First-principles data

At the DFT (r2SCAN) level, Cs2Zr9Ru12Al5As2 (P-4m2, #115) shows a volume of 19.2 Å³/atom.
According to DFT (r2SCAN), LiLu2CuSe4 (lithium lutetium copper selenide) (Pmc21, #26) has a magnetic moment per atom of 0.00 Bohr magnetons per atom.